compound; space group; method; remark; formation energy per atom [eV per atom]
In2Zn3Te6; P3m1, #156; PBEsol+D4; -; -0.25
TaRuBa2O6; Fm-3m, #225; MACE-MPA-0 (machine-learned potential); -; -2.60
Sn5Si7; P3m1; SevenNet-l3i5 (machine-learned potential); -; 0.18
ZrNb2N3; P-3m1; DFT-PBE; doubtful: it includes the strain energy of another functional's geometry; -1.43
Hg3SnSe2Te2; C2/m, #12; MACE-MPA-0 (machine-learned potential); -; -0.16
TaScO2Te2; P3m1, #156; PBE+D3(BJ); -; -1.55
MgMn6Ga2Sn4; P6/mmm; DFT-PBE; -; -0.03
NiLa2SiO6; P-1, #2; PW91; doubtful: it includes the strain energy of another functional's geometry; -2.76